Calculated properties

| Compound | System | Method | Remark | Result |
|---|---|---|---|---|
| the gas-phase silylation Sc(N(CH3)2)3 + SiH4 → Sc(N(CH3)2)2(SiH3) + HN(CH3)2 | - | transition-state theory with Eckart tunneling on r2SCAN-D4//ωB97X-D3(BJ) | not checked against measurements | log10 of the rate constant in cm³ molecule⁻¹ s⁻¹ (100 °C, high-pressure limit) -20.0; log10 of the rate constant in cm³ molecule⁻¹ s⁻¹ (200 °C, high-pressure limit) -17.2; log10 of the rate constant in cm³ molecule⁻¹ s⁻¹ (300 °C, high-pressure limit) -15.5; log10 of the rate constant in cm³ molecule⁻¹ s⁻¹ (400 °C, high-pressure limit) -14.6 |
| an O vacancy with 2 Al in place of 2 Hf beside it near the interface of amorphous HfO2 on amorphous In2O3 | 2.0 Å into the amorphous HfO2 from interface 1 | HSE06 | one site in one model | net spin moment (charge state +1) 1 μB; largest Hirshfeld spin of one atom, on O (charge state +1) 0.56 μB |